DFT results

Crystal; Symmetry; Case; Method; Result
PtTa2W; P4/mmm; -; GGA-PBEsol; "density 18.71 g/cm³; mean distance to the nearest neighbour 2.778 Å; lattice constant a 4.407 Å; lattice constant c 3.384 Å; mean distance from the Ta site to its 12 nearest neighbours 2.891 Å"
IrRh2Sb; I4/mmm; -; HSE; formation energy -0.18 eV/atom
BAl3P3Sb; Pmm2; -; AM05; formation energy -0.10 eV/atom
TiGeO4; I-4m2; -2% biaxial strain in the (001) plane; HSE; calculated band gap 4.17 eV